Computed values

| Compound | Case | Functional | Remark | Result |
|---|---|---|---|---|
| aniline adsorbed on amorphous SiO2 with 4.1 Si-CH3 per nm² | coverage 0.69 per nm², intact | RPBE-D3//r2SCAN+rVV10 | not checked against measurements; one small patch, and a learned potential made the glass | adsorption energy, defined as E(adsorbate/surface) − E(surface) − E(free adsorbate) -0.78 eV |
| atomic Br adsorbate on dimer-reconstructed Si(100)-(2×1) carrying one H per dimer atom | surface coverage 0.85 /nm² | r2SCAN+rVV10 | not checked against measurements; a bond of the surface opens | adsorption energy, defined as E(adsorbate/surface) − E(surface) − E(free adsorbate) -1.51 eV; adsorption energy relative to ½ Br2 -0.34 eV |